Task: estimate the r2SCAN+rVV10 with HSE06 band edges result for Ni on Zn's site in HgZnSe2 [I-42d].
Answer: (0/+) charge transition level above the VBM 0.22 eV and donor ionization energy (0/+) 0.78 eV

Task: estimate the r2SCAN+rVV10 with HSE06 band edges result for Nb on Mo's site in 3R-MoSeS [R3m].
Answer: acceptor ionization energy (-/0) 0.08 eV and (-/0) charge transition level below the CBM 1.30 eV

Task: estimate the r2SCAN with HSE06 band edges result for interstitial Y in tetragonal YOF [P4/nmm].
Answer: acceptor ionization energy (-/0) 5.68 eV and (-/0) charge transition level below the CBM 0.96 eV

Q: What does r2SCAN with HSE06 band edges give for P vacancy in ZnP4 [P41212] (site 8b at 0.01 0.9 0.13) (remark: further charges may be stable)?
A: The (-/+) charge transition level above the VBM is 0.80 eV and the (-/+) charge transition level below the CBM is 0.75 eV.